compound & system & theory & remark & result \\
\hline
2H-AlN & (N_i + Sc_Al) complex, defect charge -1, Cs point symmetry & HSE06 at r2SCAN's lattice & - & N–N bond length at the defect 1.466 angstrom \\
the reaction Ru(acac)2(CO)2* → Ru(acac)2(CO)* + CO* on Ru(10-15) precovered with 4.1 CH3 per nm² & 1.69 nm² cell, acac: acetylacetonate & optB88-vdW//rev-vdW-DF2 & the same calculation in rev-vdW-DF2 missed its lab check on clean surfaces' barriers; any barrier to entering the layer is left out & transition-state level on the energy profile, with the gas-phase reactant as zero -2.46 eV \\
wurtzite GaN & (S_N + Li_Ga) complex, total magnetic moment 1 μB for q = 0 and 0 μB for q = -1 & DD-r2SCAN & the carrier changes its orbital on the way; from an extrapolated curve; such barriers missed their lab check, and real ones can be far lower & classical hole capture barrier at charge -1 from the configuration coordinate diagram 0.09 eV \\
amorphous Si2N2O terminated with 1.7 NH2, 3.4 OH and 3.4 NH groups per nm² & etch step (*NH)(*O)SiF2 + HF(g) + HF(g) → (*NH)SiF3 + *OH + HF(g) (HF breaking the Si-O back bond, with a second HF as the proton's relay; once the site has reacted with 1 HF), Si site (starting bonds F 1.58, F 1.60, O 1.62, N 1.68 Å) whose 1.62 Å bond is broken, cell area 1.18 nm² & HSE06-D3(BJ)//r2SCAN+rVV10 & not checked against measurements; its edge-sharing tetrahedra may be unusually reactive; one patch of a glass that a learned potential made; one site of one small amorphous model; the surface is metastable, as it has a lower form & ΔE_rxn with reactants and products at infinite separation -0.35 eV; final-state energy relative to the separated reactants (products still adsorbed) -0.97 eV \\
bixbyite In2O3 & La_In center, C2 site of the In sublattice, net charge +2, ignoring scattering by free electrons and holes & r2SCAN + T-matrix and Boltzmann transport & this method missed its lab check on dopants that give free carriers; the defect's scattering is probably a little low; rough, as an atom is too loosely held to be harmonic & lattice thermal conductivity κL (300 K, 1e17 defects/cm³) 13.4 W m-1 K-1; phononic thermal conductivity at 300 K with 1 × 10¹⁸ defects per cubic centimeter 13.2 W m-1 K-1; phonon thermal conductivity at 300 K and a defect density of 1 × 10¹⁹ cm⁻³ 11.6 W m-1 K-1; lattice heat conductivity for 1 × 10²⁰ defects per cubic centimetre at 300 K 7.29 W m-1 K-1 \\
amorphous Ga-Zn oxide (Ga:Zn = 2:1) & O atom (neighbours Ga at 1.86 Å (which has 4 O), Ga at 1.87 Å (4 O), Ga at 1.89 Å (5 O)), defect-free, quenched sample 5, 1 eV broadening, energy scale calibrated to ZnO's measured peak & r2SCAN with a full core hole & not checked against measurements; a learned potential made the glass & absolute height of the 1st of 2 peaks in the oxygen K-edge absorption spectrum 1.09 Mb; X-ray absorption cross-section σ at the 2nd of 2 O K-edge peaks 1.07 Mb \\
gaseous NiI(NH2) & name: amidoiodonickel & binary-encounter-Bethe (BEB) theory on Hartree-Fock orbitals with an ωB97M-V threshold & not checked against measurements & kiz (Maxwellian, Te = 2 eV) 6.2e-16 m³/s \\
pristine monoclinic HfO2(001) & Mo atom (bonded to 6 F, and to O of the surface) of intact adsorbed MoF6, adsorbate coverage of 0.95 per nm² & r2SCAN ΔSCF on r2SCAN+rVV10 geometries & not checked against measurements; the surface is metastable, as it has a lower form; partly dissociated, with a bond stretched by over 18%; at best metastable, as a reacted form is lower; a bond of the surface opens; less sure for a transition metal in a compound & initial-state component of the Mo 3d5/2 binding energy shift with respect to Mo coordinated by 6 F atoms in gaseous MoF6 -0.96 eV \\
corundum (Al2O3) & W_i center, μ_tot(q = +6) = 0 μB, μ_tot(q = +5) = 1 μB, q = +5 in a metastable atomic configuration & DFT (r2SCAN) & the same atoms are lower as another defect; one charge is never the lowest (negative U); an unsure charge correction; one charge would lose its carrier to a band; such values missed their lab check & energy released on relaxing charge state +6 from the equilibrium geometry of charge state +5 to its own 1.06 eV; S (q = +6, from the q = +5 geometry) 13; effective phonon energy ħΩ in charge state +6, along the +6/+5 configuration coordinate 70 meV; energy released on relaxing charge state +5 from the equilibrium geometry of charge state +6 to its own 1.12 eV; S (q = +5, from the q = +6 geometry) 14; effective phonon energy ħΩ in charge state +5, along the +6/+5 configuration coordinate 71 meV \\
CH3C(CH2)NH2 on η2-CuAl(001), Al/Cu termination, axes chosen so that b < c < a & - & detailed balance with unit sticking on RPBE//rev-vdW-DF2 & the same calculation in rev-vdW-DF2 missed its lab check on binding energies & log10 of the rate constant for desorption in s⁻¹ at 200 °C 8.6; log10 of the rate constant for desorption in s⁻¹ at 300 °C 10.4; log10 of the rate constant for desorption in s⁻¹ at 400 °C 11.6 \\
zincblende GaAs & (Vac_Ga + B_Ga) complex, charge 0, spin 3/2, about Cs symmetry, nucleus: B with 4 As at 2.13 to 2.16 Å, part of the defect, 2.13 Å from the atom with the most spin & hybrid DFT (HSE06) & the ground state is unsure; in a test radical the isotropic part was over 25% off the all-electron value & boron-11 hyperfine tensor eigenvalue closest to zero -1.11 MHz; intermediate-magnitude principal value of A(¹¹B) -2.74 MHz; ¹¹B hyperfine tensor eigenvalue of largest magnitude -2.82 MHz; part of the ¹¹B hyperfine constant a_iso due to core-electron spin polarization -0.03 MHz \\
cyclo[CH2CH2CH2CH2CH2CH2](ads) → cyclo[CH2CH2CH2CH2CH2CH](ads) + H(ads) on Mo/Si-terminated MoSi2(110) (tetragonal phase) & - & harmonic transition-state theory on RPBE//rev-vdW-DF2 & the reactant is unbound in this method, so this means little & 200 °C forward rate constant, log10(k/s⁻¹) 1.5; 300 °C forward rate constant, log10(k/s⁻¹) 3.5; 400 °C forward rate constant, log10(k/s⁻¹) 4.9 \\